{"formula": "CoCl adsorbed on (110)-oriented, Al/Co-terminated CoAl after prior adsorption of 6.6 Cl atoms per nm²", "case": "in-plane cell area 0.91 nm²", "xc": "r²SCAN+rVV10//rev-vdW-DF2", "remark": "the same calculation in rev-vdW-DF2 missed its lab check on clean surfaces; the energy of spin polarization is rev-vdW-DF2's; the program warned about an electronic state; the slab's lower magnetic state isn't used", "adsorption energy difference from the bare surface (positive if weaker) [eV]": 1.03}
{"formula": "CH3OH adsorbed on Ru(10-15) precovered with 0.6 cymene per nm²", "case": "1.69 nm² cell, cymene: p-cymene", "xc": "r²SCAN+rVV10//rev-vdW-DF2", "remark": "the same calculation in rev-vdW-DF2 missed its lab check on clean surfaces; the search may have missed a lower arrangement of the layer; the clean surface's cell may differ in width", "adsorption energy difference from the bare surface (positive if weaker) [eV]": 0.12}
{"formula": "NH2NH(ad) on a Rh(211) slab preloaded with 1.7 acac ligands per nm²", "case": "1.78 nm² cell, acac: acetylacetonate", "xc": "rev-vdW-DF2", "remark": "this method missed its lab check on clean surfaces; the clean surface was searched harder than the layer; the clean surface's cell may differ in width", "adsorption energy difference from the bare surface (positive if weaker) [eV]": 0.16}
{"formula": "C2H5 on Mo(110) at an initial Cp coverage of 2.3 nm⁻²", "case": "in-plane cell area 1.75 nm²", "xc": "r²SCAN+rVV10//rev-vdW-DF2", "remark": "the same calculation in rev-vdW-DF2 missed its lab check on clean surfaces; the clean surface's cell may differ in width", "adsorption energy difference from the bare surface (positive if weaker) [eV]": 0.14}
{"formula": "atomic Cl adsorbed on Ni/Si-terminated NiSi(111) precovered with 1.9 (EtCp) per nm²", "case": "in-plane cell area 1.54 nm²", "xc": "optB88-vdW//rev-vdW-DF2", "remark": "the same calculation in rev-vdW-DF2 missed its lab check on clean surfaces; the clean surface's cell may differ in width", "adsorption energy difference from the bare surface (positive if weaker) [eV]": -0.12}